Within rev-vdW-DF2 on r2SCAN+rVV10 geometries, the reaction Si-O + H2O → Si-OH + H-O of one molecule with one Si-O bond in silicon oxycarbide (amorphous, 9 at% C, 0 at% H, model formula Si$_{42}$C$_{10}$O$_{64}$) (attack at the Si of one SiO3C1 unit, 1.63 Å bond taken as typical, leaving O shared by 2 Si with a bridging angle of 139°) (remark: barely checked against measurements; the glass is a bond-switching model; other bonds change too; probably about 0.2 eV too low, to judge by coupled cluster on molecules; the highest of 3 saddles) is found to have a TS energy (relative to the isolated molecule and bare glass) of 1.88 eV.

Within ωB97M-V//r2SCAN+rVV10, the reaction O-H* + Hf(NMe2)4 → O-Hf(NMe2)3* + HNMe2 (Hf(NMe2)4 = tetrakis(dimethylamido)hafnium) at a full inhibitor layer of 2,2,6,6-tetramethyl-3,5-heptanedione (enol) (bound by Hthd + OH* → C11H19O2* + H2O; 1.4 per nm²) on amorphous SiO2 with 4.1 OH per nm² (1.45 nm² cell) (remark: not checked against measurements; from a constrained structure, not a true saddle; one patch of a glass that a learned potential made; the reference layer relaxed to a lower form; the slab has a lower form) is found to have a transition-state energy relative to the separated reactants of 0.19 eV and an E$_{a}$ from the adsorbed state of 1.20 eV.